Computed values

formula  space group  method  remark  theoretical band gap [eV]
CoNiAsO6  P-31c  HSE06  -  0.00
scheelite-type silver pertechnetate  -  HSE06  -  2.75
SnCaSi4O10  P4/ncc  HSE06  -  4.67
Tb2OSeF2  P63/m  HSE06  4f levels left out  3.83
Rh4Zr3As4  Pm  r²SCAN  -  0.00
Y4N2Te3  P21/c  HSE06  -  2.30
C24H16Cu4N30  P-1  HSE06  -  1.99
OsNiRb2O6  P-3m1  r²SCAN+U  -  0.95
Bi3LiO4At2  Amm2  HSE06  -  1.78
H3O5Re  P-1  r²SCAN+rVV10  -  4.50
Bi2Ca6P  P21/c  HSE06  -  0.00
Np3NaCs3S8  R-3m  HSE06  -  2.21